Simulation summary

With PBE, we obtain for hexagonal NbTe4W (P-6m2, No. 187) (-3% biaxial strain in the (0001) plane) a DOS within ~0.2 eV of EF of 0.724 states/eV per atom.

With SevenNet-l3i5 (machine-learned potential), we obtain for cubic PbPtSi (F-43m, No. 216) (remark: without LO-TO splitting) a highest phonon wavenumber at q = 0 (without LO–TO splitting) of 132 cm-1.

Calculations on La2MnSnO6 (C2/m) with PET-OMat-S (machine-learned potential) yield a B0 of 126 GPa.

With GFN1-xTB (tight binding), we obtain for In2AlP2As (P3m1) a softest optical mode frequency at q = 0 (negative if unstable) of 24.43 cm-1.

Calculations on cubic CV (Fm-3m, No. 225) (on the lattice of TaC) with PBEsol yield a computed electronic band gap of 0.00 eV. Experiment gives unstrained CV (NaCl type, Fm-3m) a band gap of 0 eV (a metal, no gap).

Calculations on O2Ti-II with rigid-ion Morse (force field) yield a softest optical mode frequency at q = 0 (negative if unstable) of 222.1 cm-1.

Calculations on La4InSnGe4 (P4/m) with PBE yield a softest optical mode frequency at q = 0 (negative if unstable) of 56.04 cm-1.

Calculations on Cd5SeTe4 (I4/mmm) with MACE-MPA-0 (machine-learned potential) yield an elastic stiffness coefficient c44 of 17.31 GPa, a Poisson's ratio from the Hill-averaged bulk and shear moduli of 0.311, a longitudinal acoustic velocity (polycrystalline average) of 3.151 km/s, a transverse acoustic velocity vT in polycrystalline form of 1.649 km/s and a ΘD (elastic) of 180.8 K.